Calculated properties

compound & system & theory & remark & result \\
\hline
β-Si3N4(0001) with 6.0 NH2 and 6.0 NH per nm² & reaction N-ZrCl2(NH2)* + NH3 → N-ZrCl(NH2)2* + HCl (co-reactant's ligand exchange; following N-H* + ZrCl4 → N-ZrCl3* + HCl and then N-ZrCl3* + NH3 → N-ZrCl2(NH2)* + HCl; the grafted Zr is bonded to one N and three NH2 of the surface), 1.50 nm² cell & r2SCAN+rVV10 & - & reaction-induced change in the cell's outward surface dipole, with any gaseous byproduct removed, relative to the surface before the step 0.30 e Å \\
the reaction SiBr3Cl* → SiBr3* + Cl* on Mo/Si-terminated tetragonal MoSi2(110) & - & harmonic transition-state theory on r2SCAN+rVV10//rev-vdW-DF2 & the same calculation in rev-vdW-DF2 missed its lab check on barriers; the barrier may be too low, as DFT didn't follow the whole path & log10(k1/s⁻¹), forward step, T = 200 °C 8.0; log10(k1/s⁻¹), forward step, T = 300 °C 8.8; log10(k1/s⁻¹), forward step, T = 400 °C 9.3; log10 of the reverse rate constant in s⁻¹ at 300 °C, per site at unit coverages 4.5; base-10 logarithm of the reactive sticking coefficient at 300 °C 0.0 \\
otherwise H-covered Ge(001)-2×1 & reaction SnCl2(g) → SnCl2* (addition to dangling bonds; the Sn atom bridges the two sites) at the two atoms of one dimer (bare Ge and bare Ge), 2.56 nm² cell & HSE06-D3(BJ)//r2SCAN+rVV10 & not checked against measurements; one of the step's bonds has already formed & adsorption energy before reaction, E(adsorbed) − E(separated) -2.03 eV \\
beta-Ga2O3 & Sn_Ga–V_O center, 4 O around the Ga site (mean 1.84 Å) and 3 Ga around the O site (mean 1.91 Å), M = 1 μ_B for charge +2, 0 μ_B for charge +1, charge +2 in its metastable form & HISS & one charge is never the lowest (negative U); the pair isn't bound at some charges; the host also self-traps holes; such barriers missed their lab check, and real ones can be far lower & classical hole trapping barrier from configuration-coordinate potential energy curves, defect charge +1 before capture 0.13 eV; nonradiative hole capture barrier in the Marcus approximation, charge state +1 before capture 0.09 eV \\